Within PBEsol+DMFT, a silicon atom occupying an oxygen lattice site (SiO) (4-fold site) in perovskite YTiO3 (1 of 24 replaced) is found to have a largest persistent d-electron local moment in the paramagnet of 0.899 μB and a max. instantaneous d moment of 1.368 μB.
Within PBEsol+DMFT, a silicon atom occupying an aluminum lattice site (SiAl) in orthorhombic Fe2CoAl (space group Pmmm, orthorhombic) (1 of 8 replaced) is found to have a largest persistent d-electron local moment in the paramagnet of 2.269 μB and a max. instantaneous d moment of 2.573 μB.
The (001) face of orthorhombic CrIrCo2 (space group Cmcm, orthorhombic) (d_slab = 8.0 Å) was studied in PBEsol+DMFT, where its largest persistent d-electron local moment in the paramagnet equals 1.429 μB, its max. instantaneous d moment equals 2.589 μB and its quasiparticle mass enhancement factor m*/m_b equals 1.816.
Ni substituting for Mn in AgCu2MnSe4 (space group I-42m) (1 in 4) was studied in PBEsol+DMFT, where its largest persistent d-electron local moment in the paramagnet equals 3.773 μB and its max. instantaneous d moment equals 3.938 μB.
A niobium atom occupying a silver lattice site (NbAg) in delafossite AgInO2 (space group R-3m, rhombohedral) (1 of 7 replaced) was studied in PBEsol+DMFT, where its largest persistent d-electron local moment in the paramagnet equals 1.917 μB and its max. instantaneous d moment equals 2.223 μB.
Within PBEsol+DMFT, B substituting for Li in ilmenite-type LiNbO3 (space group R-3) (12.5% B) is found to have a largest persistent d-electron local moment in the paramagnet of 0.742 μB and a max. instantaneous d moment of 1.554 μB.
The (110) face of tetragonal Ti4RhCo (space group P4/mmm, tetragonal) (d_slab = 8.5 Å) was studied in PBEsol+DMFT, where its largest persistent d-electron local moment in the paramagnet equals 0.332 μB, its max. instantaneous d moment equals 1.679 μB and its quasiparticle mass enhancement factor m*/m_b equals 1.282.
Within PBEsol+DMFT, the (010) face of orthorhombic CoPS (space group Pmn21, orthorhombic) (d_slab = 4.4 Å) is found to have a largest persistent d-electron local moment in the paramagnet of 0.224 μB, a max. instantaneous d moment of 1.395 μB and a quasiparticle mass enhancement factor m*/m_b of 1.395.
Within PBEsol+DMFT, the (010) surface of SrAgVTe3 (space group P21/m) (8.4 Å film) is found to have a largest persistent d-electron local moment in the paramagnet of 2.811 μB and a max. instantaneous d moment of 3.051 μB.
triclinic ordered Ta0.5Nb0.5SnS2Se2 (space group P-1, triclinic) was studied in PBEsol+DMFT, where its largest persistent d-electron local moment in the paramagnet equals 0.289 μB, its max. instantaneous d moment equals 1.690 μB and its quasiparticle mass enhancement factor m*/m_b equals 1.107.
Within PBEsol+DMFT, the neutral hydrogen interstitial (H_i) in monoclinic Na2NiPbO4 (space group P2/m, monoclinic) (supercell of 32 atoms) is found to have a largest persistent d-electron local moment in the paramagnet of 1.886 μB and a max. instantaneous d moment of 1.920 μB.
A strontium atom occupying a vanadium lattice site (Sr_V) in L12 VPd3 (1 of 8 replaced) was studied in PBEsol+DMFT, where its largest persistent d-electron local moment in the paramagnet equals 1.820 μB and its max. instantaneous d moment equals 2.501 μB.